Mo2SeS3 (space group P3m1) by derived from the RPA on the volume (on r2SCAN's orbitals) → density by the RPA 5.50 g/cm³
Ba3In2O6 (space group I4/mmm) by derived from the RPA on the volume (on r2SCAN's orbitals) → density by the RPA 6.44 g/cm³